First-principles data

AlSb (F-43m), -0.8% biaxial strain in the (001) plane by PBE0@PBE -> computed lowest direct bandgap 2.919 eV; vs experiment: unstrained AlSb (F-43m): smallest direct gap = 2.22 eV (300 K)
Mg2O3Zn (P-3m1), +2% biaxial strain in the (0001) plane by LDA -> electron band mass 0.31 m0
HfO4Sn (Cmmm), -0.8% biaxial strain in the (100) plane by LDA -> computed band gap E_g 2.55 eV
AlAs2Ga2N (Pm) by PBE -> formation energy from the elements -0.26 eV/atom
Li4O6SbV (C2) by PBE (remark: doubtful: the gap is so narrow that the bands may be crossed or inverted) -> computed band gap E_g 0.08 eV
PbSnTe2 (P4/mmm), +1.6% uniaxial strain along [001] by PET-OMat-S (machine-learned potential) -> average volume per atom 34.8 A^3/atom
LuO8Ta2Y (C2), +1% uniaxial strain along [010] by MACE-MPA-0 (machine-learned potential) -> average volume per atom 12.4 A^3/atom
C11b AlCr2 (I4/mmm) by SevenNet-l3i5 (machine-learned potential) -> formation energy from the elements -0.20 eV/atom; vs experiment: formation enthalpy = -32.7 kJ/mol (C11)
CeCo2Ga2 (I4/mmm) by PET-OMat-S (machine-learned potential) -> bulk modulus B 100 GPa
L12 Pt3Sn (Pm-3m) by revPBE -> average DOS within approximately ±0.2 eV of the Fermi level 0.312 states/eV per atom, avg. Fermi velocity v_F 2.982 10⁵ m/s
As7Co12Y2 (P-6) by PBE -> maximum local spin moment 0.980 μB
ordered Mg0.5Zn0.5O (P-4m2), -0.5% biaxial strain in the (001) plane by WC -> strain energy E_s 0.247 meV/atom, half-trace of the in-plane stress tensor (compression negative) -0.433 GPa
ordered Ga0.875Al0.125P (P3m1), -1% biaxial strain in the (0001) plane by revPBE -> average volume per atom 21.3 A^3/atom
BAlN2 (P-4m2), -0.5% biaxial strain in the (001) plane by HSE06@PBE -> computed lowest direct bandgap 4.484 eV
CHf4N3 (Pmmm), at 3 GPa by r2SCAN -> average volume per atom 11.7 A^3/atom
AuNaTe4 (P2/c) by PBEsol -> electron band mass 0.34 m0